r2SCAN gives Ca2Pt2Al [No. 15] a quadrupole coupling size (Al) of 8.18 MHz and a highest NQR line (Al) of 2.35 MHz. r2SCAN+rVV10 gives Ba3Zn2As2P2 [No. 12] a quadrupole coupling size (As) of 205 MHz, a highest NQR line (As) of 109 MHz, a field gradient Vzz (P) of 2.90 ×10²¹ V/m² and a field gradient's asymmetry (P) of 0.31. r2SCAN+rVV10 predicts that KLiInCl5 [No. 15] has a quadrupole coupling size (Li) of 0.038 MHz, a highest NQR line (Li) of 0.019 MHz, a field gradient Vzz (In) of 4.93 ×10²¹ V/m², a field gradient's asymmetry (In) of 0.23, a quadrupole coupling size (In) of 92.1 MHz and a highest NQR line (In) of 15.3 MHz. r2SCAN+rVV10 predicts that Ag2MgInTe4 [No. 82] has a quadrupole coupling size (In) of 11.9 MHz, a highest NQR line (In) of 1.98 MHz, a field gradient Vzz (Te) of 21.6 ×10²¹ V/m² and a field gradient's asymmetry (Te) of 0.40. r2SCAN+rVV10 predicts that CsK2CeBr8 [No. 10] has a quadrupole coupling size (K) of 1.47 MHz and a highest NQR line (K) of 0.836 MHz. r2SCAN+rVV10 predicts that SrCa2Br6 [C2/m] has a quadrupole coupling size (Ca) of 0.979 MHz and a highest NQR line (Ca) of 0.210 MHz. r2SCAN predicts that Ti2Pt3Cu2 [C2/m] has a quadrupole coupling size (Cu) of 13.7 MHz and a highest NQR line (Cu) of 7.08 MHz. r2SCAN+rVV10 predicts that NbI2Br2 [Immm] has a quadrupole coupling size (Br) of 89.0 MHz and a highest NQR line (Br) of 44.9 MHz. r2SCAN+U+rVV10 predicts that C12H16I3KMnO15 [No. 1] has a quadrupole coupling size (Mn) of 24.7 MHz and a highest NQR line (Mn) of 7.06 MHz. r2SCAN predicts that LaAu2Ga [No. 194] has a quadrupole coupling size (Ga) of 20.8 MHz and a highest NQR line (Ga) of 10.4 MHz. r2SCAN+rVV10 predicts that CsBaPS4 [Pnma] has a quadrupole coupling size (Ba) of 33.6 MHz, a highest NQR line (Ba) of 17.3 MHz, a field gradient Vzz (P) of -0.20 ×10²¹ V/m² and a field gradient's asymmetry (P) of 0.77. r2SCAN predicts that Zr3Co6Ga2 [Im-3m] has a quadrupole coupling size (Co) of 14.7 MHz, a highest NQR line (Co) of 3.14 MHz, a field gradient Vzz (Ga) of 6.58 ×10²¹ V/m², a field gradient's asymmetry (Ga) of 0.00, a quadrupole coupling size (Ga) of 27.2 MHz and a highest NQR line (Ga) of 13.6 MHz. r2SCAN predicts that Li2PuAsN [No. 140] has a quadrupole coupling size (As) of 19.9 MHz, a highest NQR line (As) of 10.4 MHz, a field gradient Vzz (N) of 1.19 ×10²¹ V/m², a field gradient's asymmetry (N) of 0.19, a quadrupole coupling size (N) of 0.588 MHz and a highest NQR line (N) of 0.469 MHz. r2SCAN+U predicts that lithium cuprate [No. 71] has a quadrupole coupling size (Cu) of 21.5 MHz, a highest NQR line (Cu) of 10.8 MHz, a field gradient Vzz (O) of -4.04 ×10²¹ V/m², a field gradient's asymmetry (O) of 0.40, a quadrupole coupling size (O) of 2.50 MHz and a highest NQR line (O) of 0.729 MHz. r2SCAN gives orthorhombic silver thiocyanate [No. 58] a quadrupole coupling size (N) of 1.96 MHz, a highest NQR line (N) of 1.50 MHz, a field gradient Vzz (S) of 20.3 ×10²¹ V/m², a field gradient's asymmetry (S) of 0.06, a quadrupole coupling size (S) of 34.0 MHz and a highest NQR line (S) of 17.0 MHz. r2SCAN gives Ag2SbAsS4 [No. 74] a quadrupole coupling size (As) of 2.36 MHz and a highest NQR line (As) of 1.32 MHz. r2SCAN predicts that Ti2VZn2 [No. 12] has a quadrupole coupling size (V) of 5.04 MHz, a highest NQR line (V) of 1.05 MHz, a field gradient Vzz (Zn) of 3.81 ×10²¹ V/m², a field gradient's asymmetry (Zn) of 0.74, a quadrupole coupling size (Zn) of 11.3 MHz and a highest NQR line (Zn) of 3.11 MHz. r2SCAN predicts that Nb4SnC2As [No. 187] has a quadrupole coupling size (As) of 31.3 MHz and a highest NQR line (As) of 15.7 MHz. r2SCAN+U predicts that BaGdCo2O5 [No. 123] has a quadrupole coupling size (Gd) of 155 MHz, a highest NQR line (Gd) of 77.7 MHz, a field gradient Vzz (Co) of -6.69 ×10²¹ V/m², a field gradient's asymmetry (Co) of 0.66, a quadrupole coupling size (Co) of 67.9 MHz and a highest NQR line (Co) of 13.9 MHz. r2SCAN gives TaZn2Al [No. 123] a quadrupole coupling size (Zn) of 18.7 MHz, a highest NQR line (Zn) of 5.59 MHz, a field gradient Vzz (Al) of 3.41 ×10²¹ V/m², a field gradient's asymmetry (Al) of 0.00, a quadrupole coupling size (Al) of 12.1 MHz and a highest NQR line (Al) of 3.63 MHz. r2SCAN gives Sc2MgIn2 [P4/mbm] a quadrupole coupling size (Mg) of 3.86 MHz, a highest NQR line (Mg) of 1.16 MHz, a field gradient Vzz (In) of -5.62 ×10²¹ V/m², a field gradient's asymmetry (In) of 0.55, a quadrupole coupling size (In) of 105 MHz and a highest NQR line (In) of 17.0 MHz. r2SCAN gives Au2NiAl [No. 99] a quadrupole coupling size (Al) of 2.94 MHz and a highest NQR line (Al) of 0.883 MHz. r2SCAN predicts that MnCu2Au6 [No. 12] has a quadrupole coupling size (Cu) of 4.26 MHz and a highest NQR line (Cu) of 2.25 MHz. r2SCAN predicts that La2CoIr4P3 [No. 115] has a quadrupole coupling size (Co) of 59.5 MHz and a highest NQR line (Co) of 12.7 MHz.